Calculations on S at the Se position (S_Se) (3-fold site) in rhombohedral Cr₄SbSe₈ (R-3m) (1/16 substitution) with HSE06 yield a net spin magnetic moment per cell of 22.49 μB and a maximum atom-resolved spin moment of 3.190 μB.

With r²SCAN, we obtain for Bi substituting for Sn in SnGe2N4 (I-42d) (1 in 4) a net spin magnetic moment per cell of 0.926 μB and a maximum atom-resolved spin moment of 0.157 μB.